formula  symmetry  theory  result
TlSbSeS  P1̄  r2SCAN+rVV10  electron mass (at 2° from a) 0.19 m_e; electron mass (at 15° from b) 0.37 m_e; electron mass (at 13° from the normal to the ab plane) 1.2 m_e
Gd₄TiO₄Se₄  C2/m  r2SCAN  electron mass (along b) 0.24 m_e; electron mass (at 10° from the normal to the bc plane) 3.1 m_e; electron mass (at 10° from c) 25 m_e
La2Be2GeO7  P-421m  r2SCAN  electron mass (in the ab plane) 0.52 m_e; electron mass (along c) 0.81 m_e
Sr2InRuO6  P21/c  r2SCAN  electron mass (at 11° from the normal to the ab plane) 2.5 m_e; electron mass (along b) 4.7 m_e; electron mass (at 11° from a) 4.8 m_e
Bi2Fe2Al2O9  Pbam  r2SCAN+U  electron mass (along c) 34 m_e; electron mass (along b) 36 m_e; electron mass (along a) 38 m_e
LaClF2  Cmcm  r2SCAN  electron mass (along b) 18 m_e; electron mass (along c) 46 m_e
SrU2S5  P21/c  r2SCAN  electron mass (at 8° from c) 4.9 m_e; electron mass (along b) 14 m_e; electron mass (at 8° from the normal to the bc plane) 39 m_e
Li₇Mn₅O₁₂  P1̄  r2SCAN+U  electron mass (at 23° from a) 13 m_e; electron mass (at 20° from [1−11]) 25 m_e